| Formula | Symmetry | Method | Volume [Å³ per atom] |
|---|---|---|---|
| ordered ZnSiAs$_{1.5}$P$_{0.5}$ | Fmm2 | DFT (r2SCAN) | 21 |
| BaHgSTe | Cmc2$_1$ | vdW-DF-cx | 31 |